First-principles data

Calculations on the Co-doped Σ5 (001) twist grain boundary of fcc Cu (solute coverage 1.56 atoms/nm²) with RPBE (remark: the same calculation in r2SCAN missed its lab check; the functionals disagree on the sign) yield a lowest segregation energy E_seg,min with respect to the most stable solute site in bulk Cu (negative if bound) of 0.07 eV.